First-principles data

C2H6Mg (P2_1/c, No. 14)
functional: r2SCAN+D3(BJ)
electron effective mass: 0.44 m_0

LuCr2AlO6 (R3, No. 146)
functional: r2SCAN+rVV10
maximum local spin moment: 2.583 Bohr magnetons

Nb4Ti4Ru4Al3Ga (P-43m)
functional: PET-OMat-S (machine-learned potential)
E_form: -0.34 eV per atom

Sc3VHf3N8 (R-3m, No. 166)
functional: MVS
density of states N(E) averaged over approximately EF ± 0.4 eV: 0.343 states/eV per atom